We ran HSE06 on Ga1 In3 Li1 P3 S1 Te1 (P2, no. 3) and found that its calculated least direct gap is 1.77 eV. When Br5 Mg4 Sb1 (I4$_{1}$/amd, no. 141) is calculated with HSE06, the calculated least direct gap is 2.45 eV. We ran r2SCAN+U on Ce1 O8 Sr1 V2 (I$\bar{4}$, no. 82) (no spin) and found that its calculated least direct gap is 1.52 eV. When O8 Sm1 Tl1 W2 (C2/c, no. 15) is calculated with HSE06 (remark: 4f levels left out), the calculated least direct gap is 4.41 eV and the calculated band gap with spin-orbit coupling is 4.24 eV. We ran r2SCAN+rVV10 on WAs2Te2 (R3m) and found that its calculated least direct gap is 1.10 eV. When Zn2SeS (P-4m2) is calculated with HSE06, the calculated least direct gap is 2.76 eV. We ran HSE06 on B6 Cu1 Si1 (Cmce, no. 64) and found that its calculated least direct gap is 2.04 eV, its density is 3.67 g/cm³ and its energy above competing phases is 36 meV/atom. We ran HSE06 on Th2SiH2S (P-3m1) and found that its calculated least direct gap is 0.49 eV.